* SrCd2As2 [P-3m1]: evGW0 calculated E_g 0.96 eV